{"formula": "Au2Ga2S3Se", "sg": "R3m", "case": "on the lattice of In2Ga2S3Se", "xc": "r2SCAN+D3(BJ)", "mean density of states in a window of roughly ±0.2 eV centred on E_F [states/eV per atom]": 0.252}
{"formula": "BiAuSr", "sg": "I41md", "xc": "r2SCAN+SOC", "mean density of states in a window of roughly ±0.2 eV centred on E_F [states/eV per atom]": 0.342}
{"formula": "BiIn4", "sg": "P-3m1", "xc": "GGA-PBEsol", "mean density of states in a window of roughly ±0.2 eV centred on E_F [states/eV per atom]": 0.420}
{"formula": "Sc3Rh2Pt", "sg": "P4/mmm", "xc": "LDA", "remark": "doubtful", "mean density of states in a window of roughly ±0.2 eV centred on E_F [states/eV per atom]": 0.488}
{"formula": "PtSr2Ge", "sg": "R3m", "xc": "HSE", "mean density of states in a window of roughly ±0.2 eV centred on E_F [states/eV per atom]": 0.567, "Hill-averaged shear modulus G_H [GPa]": 10.31, "VRH Young's modulus [GPa]": 26.82, "c11 [GPa]": 74.84, "c12 [GPa]": 25.19, "c13 [GPa]": 5.00}
{"formula": "barium nickelate", "sg": "Pm-3m", "xc": "MN15-L", "mean density of states in a window of roughly ±0.2 eV centred on E_F [states/eV per atom]": 0.937, "spin polarization around the Fermi energy [%]": -76.18, "maximum site-projected spin moment [Bohr magnetons]": 1.063}
{"formula": "shandite-type In2Ni3Se2", "case": "+1% strain applied along the [1-100] axis", "xc": "GGA-PBEsol", "mean density of states in a window of roughly ±0.2 eV centred on E_F [states/eV per atom]": 0.537, "energy relative to the unstrained structure [meV per atom]": 0.413, "uniaxial stress (tension positive) [GPa]": 0.826}
{"formula": "Ni2Pd2CoFe5", "sg": "P4/mmm", "xc": "HSE", "remark": "doubtful: it relaxed to a cell whose proportions differ from the given one's by over 8%", "mean density of states in a window of roughly ±0.2 eV centred on E_F [states/eV per atom]": 0.283, "spin polarization around the Fermi energy [%]": -23.36, "maximum site-projected spin moment [Bohr magnetons]": 3.544}
{"formula": "AgPt2Mg4", "sg": "R-3m", "case": "(0001) plane strained biaxially by -2.4%", "xc": "HSE", "mean density of states in a window of roughly ±0.2 eV centred on E_F [states/eV per atom]": 0.279}
{"formula": "LuCoGe3", "sg": "I4mm", "xc": "HISS", "mean density of states in a window of roughly ±0.2 eV centred on E_F [states/eV per atom]": 0.201}
{"formula": "Sc2Rh4TlAl", "sg": "P4/mmm", "xc": "GGA-PBEsol", "mean density of states in a window of roughly ±0.2 eV centred on E_F [states/eV per atom]": 0.218, "Hill-averaged shear modulus G_H [GPa]": 78.80, "VRH Young's modulus [GPa]": 205.2, "c11 [GPa]": 278.1, "c12 [GPa]": 101.3, "c13 [GPa]": 139.3}
{"formula": "NiCo2Mo3", "sg": "P-6m2", "case": "fixed Mo3Ru2Ni cell", "xc": "vdW-DF-cx", "mean density of states in a window of roughly ±0.2 eV centred on E_F [states/eV per atom]": 1.141, "spin polarization around the Fermi energy [%]": -9.78, "maximum site-projected spin moment [Bohr magnetons]": 0.686}
{"formula": "IrB", "sg": "Cmcm", "case": "+3% biaxial strain in the (010) plane, other dimensions held", "xc": "HSE", "mean density of states in a window of roughly ±0.2 eV centred on E_F [states/eV per atom]": 0.072, "energy relative to the unstrained structure [meV per atom]": 41.77, "average in-plane stress (σ_xx + σ_yy)/2 (tensile > 0) [GPa]": 18.76}
{"formula": "B1 niobium monocarbide", "case": "(110) plane strained biaxially by +1.6%", "xc": "MS-PBEl", "mean density of states in a window of roughly ±0.2 eV centred on E_F [states/eV per atom]": 0.362, "⟨v_F⟩ [10⁵ m/s]": 8.167, "energy relative to the unstrained structure [meV per atom]": 10.84, "average in-plane stress (σ_xx + σ_yy)/2 (tensile > 0) [GPa]": 9.793}
{"formula": "Ag3Au4Pd", "sg": "I4/mmm", "case": "(001) in-plane biaxial strain of +2.4%, no out-of-plane cell relaxation", "xc": "HSE", "mean density of states in a window of roughly ±0.2 eV centred on E_F [states/eV per atom]": 0.280, "energy relative to the unstrained structure [meV per atom]": 14.29, "average in-plane stress (σ_xx + σ_yy)/2 (tensile > 0) [GPa]": 5.268}
{"formula": "LiCa2RuO6", "sg": "I4/m", "case": "-0.8% uniaxial strain along [110]", "xc": "r2SCAN+D3(BJ)-ATM", "mean density of states in a window of roughly ±0.2 eV centred on E_F [states/eV per atom]": 0.314, "spin polarization around the Fermi energy [%]": 98.56, "maximum site-projected spin moment [Bohr magnetons]": 0.624}
{"formula": "B2 RuHf", "case": "+1.5% strain applied along the [111] axis", "xc": "LAK", "mean density of states in a window of roughly ±0.2 eV centred on E_F [states/eV per atom]": 0.150, "⟨v_F⟩ [10⁵ m/s]": 7.532, "energy relative to the unstrained structure [meV per atom]": 2.695, "uniaxial stress (tension positive) [GPa]": 3.359}
{"formula": "Fe", "sg": "Fm-3m", "case": "+1.2% shear strain between [001] and [110]", "lab value": "unstrained Fe (fcc, Fm-3m): ordered moment 0.7 μB (for Fe, metastable fcc phase)", "xc": "GGA-PBEsol", "mean density of states in a window of roughly ±0.2 eV centred on E_F [states/eV per atom]": 1.590, "⟨v_F⟩ [10⁵ m/s]": 3.837, "spin polarization around the Fermi energy [%]": -8.73, "maximum site-projected spin moment [Bohr magnetons]": 0.480, "energy relative to the unstrained structure [meV per atom]": 1.548, "shear stress [GPa]": 3.234}
{"formula": "GaNi2W", "sg": "P4/mmm", "xc": "MS2", "mean density of states in a window of roughly ±0.2 eV centred on E_F [states/eV per atom]": 0.784, "⟨v_F⟩ [10⁵ m/s]": 4.043}
{"formula": "Zn2Ta3Zr", "sg": "Fmm2", "xc": "GGA-PBEsol", "mean density of states in a window of roughly ±0.2 eV centred on E_F [states/eV per atom]": 0.817}
{"formula": "PdTi4Hf2Sb", "sg": "Pm", "xc": "AM05", "mean density of states in a window of roughly ±0.2 eV centred on E_F [states/eV per atom]": 1.011}
{"formula": "SnCo", "sg": "Pm-3m", "xc": "r2SCAN-L", "mean density of states in a window of roughly ±0.2 eV centred on E_F [states/eV per atom]": 0.668, "⟨v_F⟩ [10⁵ m/s]": 3.134, "spin polarization around the Fermi energy [%]": -40.48, "maximum site-projected spin moment [Bohr magnetons]": 0.979}
{"formula": "IrRhGe4", "sg": "P4/mmm", "case": "on the lattice of IrRhSn4", "xc": "GGA-PBEsol", "mean density of states in a window of roughly ±0.2 eV centred on E_F [states/eV per atom]": 0.516}
{"formula": "WVSi2C4", "sg": "P3m1", "case": "fixed NbWSi2C4 cell", "xc": "GGA-PBEsol", "mean density of states in a window of roughly ±0.2 eV centred on E_F [states/eV per atom]": 0.336}